First-principles data

Within r2SCAN+U, Fr2NaNpCl6 (Fm-3m) is found to have an other spins edge below the valence band top of 2.37 eV and an other spins edge above the conduction band bottom of 0.69 eV. Ca3Pt7Zn2 (R-3m, no. 166) was studied in r2SCAN meta-GGA, where its plasma frequency equals 3.22 eV, its rms Fermi velocity equals 3.75 ×10⁵ m/s, its resistivity times mean free path equals 19.1 ×10⁻¹⁶ Ω m², its lowest plasma frequency equals 2.30 eV, its highest plasma frequency equals 3.59 eV and its resistivity times mean free path along best axis equals 15.8 ×10⁻¹⁶ Ω m². BaSrMgZn (F-43m, no. 216) was studied in r2SCAN meta-GGA, where its interband ε2 (0.5 eV) equals 65, its interband ε2 (0.75 eV) equals 39, its interband ε2 (1 eV) equals 18, its interband ε2 (1.25 eV) equals 13, its interband ε2 (1.5 eV) equals 12 and its interband ε2 (2 eV) equals 12. Zr2AgAl2 (P4/mbm, no. 127) was studied in r2SCAN meta-GGA, where its electrons per atom (filled shells, Zr 4d) equals 3.1, its band centre from the Fermi level (filled shells, Zr 4d) equals -1.73 eV, its electrons per atom (filled shells, Ag 4d) equals 9.7, its band centre from the Fermi level (filled shells, Ag 4d) equals -5.51 eV, its electrons per atom (filled shells, Al 3p) equals 2.4 and its band centre from the Fermi level (filled shells, Al 3p) equals -2.70 eV. Within r2SCAN meta-GGA, Li4GeO4 (Cmcm, no. 63) is found to have a mean Bader basin volume (Li) of 3.0 Å³, a mean Bader basin volume (Ge) of 7.9 Å³ and a mean Bader basin volume (O) of 16.4 Å³. Within r2SCAN+U, CsCrF4 (P-62m, no. 189) is found to have a net moment of 0.00 μB per atom. Cs2KMn2Cl7 (I4/mmm, no. 139) was studied in r2SCAN+U+rVV10, where its hole mass (in the ab plane) equals 7.8 m_e and its hole mass (along c) equals 6.3 m_e. Within r2SCAN meta-GGA, ZrNb3 (Cmcm, no. 63) is found to have a states at the Fermi level of 1.29 per eV per atom. Y5Al2 (Ibam) was studied in r2SCAN meta-GGA, where its nearest neighbours (Y–Al) equals 3.11 Å. Within r2SCAN meta-GGA, Y2CuB2 (Cmmm) is found to have a site moments (Y) of 0.07 μB. Within r2SCAN+rVV10, C26H16N2S2 (P-1, no. 2) is found to have a mean Bader charge (C) of 0.04 e, a mean Bader charge (H) of 0.06 e, a mean Bader charge (N) of -1.29 e and a mean Bader charge (S) of 0.22 e. ZrTi2Rh3 (P4/mmm, no. 123) was studied in r2SCAN meta-GGA, where its states at the Fermi level equals 0.67 per eV per atom.